Calculated properties

Compound & Symmetry & System & Functional & Remark & Result & lab value \\
\hline
Ca2HfZrGe2O10 & P-1 & - & HSE06 & doubtful: the cells may differ in a second way, such as a distortion that only some of them made, so their differences needn't come from the stated change & crystal density 5.109 g/cm³ & - \\
CdGeSe2 & P4/mmm & - & rVV10 & - & softest optical mode frequency at q = 0 (negative if unstable) -99.76 cm^-1 & - \\
Al2GaTi & I4/mmm & on the lattice of ZrGaAl2 & optB88-vdW & - & DOS near EF (about ±0.2 eV) 0.444 states/eV per atom; average electron speed at the Fermi level 4.899 10⁵ m/s & - \\
Ga4Ge2TeSe & I-4 & - & PET-MAD-S 1.6 (machine-learned potential) & - & average volume per atom 25.1 Å³/atom & - \\
CdPSe3 & R-3 & - & r2SCAN+D3(BJ) & - & softest optical mode frequency at q = 0 (negative if unstable) 29.50 cm^-1 & - \\
Al2CoRh3Ni2 & Fmmm & - & r2SCAN & doubtful: the cell and its end members may not have kept one structure & formation energy referenced to the P4/mmm phases of AlCo2Ni and AlRh2Ni -10.52 meV/atom & - \\
PbNiRhCd & F-43m & - & r2SCAN-L & - & average volume per atom 17.1 Å³/atom & - \\
ZnCdMg2O4 & Cm & - & BLYP+D3 & - & calculated minimum vertical band gap 1.494 eV & - \\
MgLaNO & P4/mmm & - & HSE06 & - & crystal density 5.272 g/cm³; mean distance to the closest neighbouring atom 2.329 Å; lattice parameter along the a axis 3.615 Å; lattice parameter c 4.658 Å; mean La-site bond distance (CN = 6) 2.480 Å & - \\
GaSbNP & P3m1 & on the lattice of GaAlNP & HSE06 & - & softest optical mode frequency at q = 0 (negative if unstable) 18.91 cm^-1 & - \\
Li2RbCsCl4 & Amm2 & - & PBEsol & - & mean high-frequency relative permittivity 2.603; n_avg (long-wavelength limit, mean over directions) 1.613 & - \\
CuAu & Pm-3m & - & PBEsol & - & DOS near EF (about ±0.2 eV) 0.300 states/eV per atom; stiffness matrix element C11 165.3 GPa; stiffness matrix element C12 172.1 GPa; stiffness matrix element C44 86.05 GPa & - \\
Mg2Ge & P4/nmm & - & HSE12s & - & DOS near EF (about ±0.2 eV) 0.228 states/eV per atom & - \\
SiO2 & P6_322 & +3.38% shear strain between [11-20] and [1-100] & r2SCAN & doubtful: the cells may differ in a second way, such as a distortion that only some of them made, so their differences needn't come from the stated change & mean high-frequency relative permittivity 2.097 & unstrained SiO2 (amorphous): electronic permittivity 2.13 \\
In2LiPS2 & I-4m2 & - & HSE12 & - & calculated energy band gap 2.45 eV & - \\
ZrNi2Ge & P63/mmc & - & PBEsol & - & softest optical mode frequency at q = 0 (negative if unstable) 116.0 cm^-1; ρab (phonon-limited, 300 K) 24.19 micro-ohm cm; phonon contribution to the c-axis resistivity at room temperature 90.20 micro-ohm cm; electron-phonon interaction constant lambda 0.389; 300 K electron mean free path 5.682 nm & - \\
ReKCl6 & R-3 & - & MS-B86bl & doubtful: it includes the strain energy of another functional's geometry & enthalpy of formation -0.81 eV/atom & - \\
ZnRhZrMg & F-43m & - & PBEsol & - & intrinsic resistivity at 300 K 36.5 micro-ohm cm & - \\
A15 AlMo3 & Pm-3n & - & mBEEF & - & enthalpy of formation -0.26 eV/atom & - \\
YAgSn2S4 & P2/m & +1% uniaxial strain along [001] & PBEsol & - & average volume per atom 22.2 Å³/atom & - \\
ZnMgO2 & I4_1/amd & - & r2SCAN & - & enthalpy of formation -2.30 eV/atom & - \\
CdBeSeTe & Pmm2 & +1% uniaxial strain along [001] & r2SCAN & - & total energy per atom referenced to zero strain 0.396 meV/atom; applied uniaxial stress (σ > 0 for tension) 0.540 GPa & - \\
Sn5Se4Te & I4/mmm & - & PBEsol & without LO-TO splitting & highest phonon wavenumber at q = 0 (without LO–TO splitting) 138 cm^-1 & - \\
Ga2NAs & P-4m2 & - & optPBE-vdW & - & average volume per atom 17.2 Å³/atom & - \\
NaK3Rb2O2Te & Pmm2 & - & LDA & doubtful: it includes the strain energy of another functional's geometry & enthalpy of formation -1.15 eV/atom & - \\
Hg3S2Se & R3m & - & r2SCAN & - & enthalpy of formation -0.23 eV/atom & - \\
AlIn3Mg2O8 & R-3m & on the lattice of Cd2In3AlO8 & PBE0 & - & calculated minimum vertical band gap 3.981 eV & - \\
Sc2YLi3S3Te3 & P31m & - & PET-OMAD-S (machine-learned potential) & without LO-TO splitting & highest phonon wavenumber at q = 0 (without LO–TO splitting) 385 cm^-1 & - \\
CaBa2Se3 & P-3m1 & - & mBJ & - & CBM effective mass 0.49 m_0 & - \\
VCo3Al2 & P4/mmm & +2.4% uniaxial strain along [001] & PET-OMat-S (machine-learned potential) & - & average volume per atom 11.8 Å³/atom & - \\
Ta2Si3C5 & P3m1 & -1.5% uniaxial strain along [0001] & LDA & - & DOS near EF (about ±0.2 eV) 0.292 states/eV per atom & - \\
Pt5LaP & P4/mmm & - & r2SCAN+SOC & - & average volume per atom 17.3 Å³/atom & - \\